compound & symmetry & case & functional & remark & result \\
\hline
monoclinic HfO2 & P21/c & interstitial Li, net spin 0 μB at charge +1 and 1 μB at charge 0 & DD-r2SCAN & one charge is never the lowest (negative U); from an extrapolated curve; such values missed their lab check & relaxation energy in charge state 0, from the equilibrium geometry of charge state +1 0.89 eV; Huang-Rhys parameter for charge state 0, from the relaxed geometry of charge state +1 23 \\
α-quartz SiO2 & P3221, No. 154 & Fe interstitial defect, total magnetic moment 3 μB for q = +1 and 4 μB for q = 0, metastable configuration at q = +1 & HISS & such values missed their lab check & relaxation energy in charge state +1, from the equilibrium geometry of charge state 0 4.01 eV \\
β-Si3N4 & P63/m & vacancy of Si, net spin 2 μB at charge 0 and 1 μB at charge -1 & r²SCAN & from an extrapolated curve; such values missed their lab check & relaxation energy in charge state 0, from the equilibrium geometry of charge state -1 0.55 eV; Huang-Rhys parameter for charge state 0, from the relaxed geometry of charge state -1 7.3 \\